compound & symmetry & method & remark & heat of formation [eV atom⁻¹] \\
\hline
AgCNSe & Pnnm, no. 58 & WC & doubtful: it includes the strain energy of another functional's geometry & 0.45 \\
Ti$_{5}$NbC$_{3}$N$_{3}$ & P4mm, no. 99 & HSE06 hybrid DFT & - & -1.37 \\
Cd$_{2}$Pb$_{3}$S$_{2}$Se$_{3}$ & R3m, no. 160 & r²SCAN+rVV10 & - & -0.69 \\
LaInTe$_{2}$ & R3m, no. 160 & r2SCAN meta-GGA & - & -1.22 \\